Simulation summary

rhombohedral Mg9LaCa2 (R-3m) by r²SCAN -> 450 nm reflectance 64 %, 550 nm reflectance 63 %, 633 nm reflectance 71 %, 650 nm reflectance 72 %
rhombohedral CuPt2Ni (R-3m) by r²SCAN -> 450 nm reflectance 64 %, 550 nm reflectance 66 %, 633 nm reflectance 68 %, 650 nm reflectance 69 %
monoclinic Zn5Ni6Nb (P2/m) by r²SCAN -> 450 nm reflectance 54 %, 550 nm reflectance 58 %, 633 nm reflectance 59 %, 650 nm reflectance 59 %
tetragonal GaIrCu2 (P4/mmm) by r²SCAN -> 450 nm reflectance 46 %, 550 nm reflectance 53 %, 633 nm reflectance 61 %, 650 nm reflectance 62 %